Calculated properties

Q: What does HSE06 (partly with r2SCAN force constants) + T-matrix and Boltzmann transport give for O incorporated on the C sublattice (OC) in 4H-silicon carbide (4H polytype, off-center O on the hexagonal C site, neutral charge state, defect concentration 1×10²⁰ cm⁻³) (remark: the same calculation in r2SCAN missed its lab check; from a small supercell, whose images affect the defect strongly)?
A: The mean phonon-defect scattering rate (2 THz) is 1.6 ns⁻¹, the mean phonon-defect scattering rate (3 THz) is 18 ns⁻¹, the mean phonon-defect scattering rate (4 THz) is 250 ns⁻¹, the mean phonon-defect scattering rate (6 THz) is 130 ns⁻¹, the mean phonon-defect scattering rate (8 THz) is 110 ns⁻¹ and the mean phonon-defect scattering rate (12 THz) is 110 ns⁻¹.